{"compound": "CaHg₃Sn(1 1 1) surface", "space_group": "Pm3̄m", "method": "r2SCAN", "γ_surf [J/m^2]": 0.43}
{"compound": "κ-Co₃AlC(1 1 1) surface", "method": "r2SCAN", "γ_surf [J/m^2]": 2.39}
{"compound": "scheelite-type calcium wolframate", "method": "r2SCAN", "mass per unit volume [g/cc]": 6.14, "decomposition energy ΔE_d (compound minus competing phases) [meV/atom]": -130, "E_coh per atom [eV atom⁻¹]": 6.43, "measured": "density = 6060 kg/m³, or 6.06 g/cm³"}
{"compound": "TcAlGe", "space_group": "I4/mmm", "method": "r2SCAN", "G [GPa]": 36, "modulus of elasticity [GPa]": 100}
{"compound": "Sr₁₆Cu₇NiO₂₈", "space_group": "P1", "method": "r²SCAN+U", "remark": "the magnetic order is undecided", "magnetic moment [Bohr magnetons per atom]": 0.02}
{"compound": "Mg₃Se₂S", "space_group": "Cc", "system": "copper on the magnesium site (Cu_Mg)", "method": "r²SCAN+rVV10, against HSE06's band edges", "depth of the donor charge transition level from the CBM [eV]": 3.30, "acceptor level position above E_v [eV]": 1.69, "energy separation between the deepest defect level and the nearest band edge [eV]": 1.69}
{"compound": "Ta₆W(101̄0) surface", "space_group": "R3̄", "method": "r²SCAN+rVV10", "γ_surf [J/m^2]": 3.22}
{"compound": "Ga₈Te₁₂Se₃", "space_group": "C2/c", "method": "r²SCAN+rVV10", "G [GPa]": 20, "modulus of elasticity [GPa]": 48}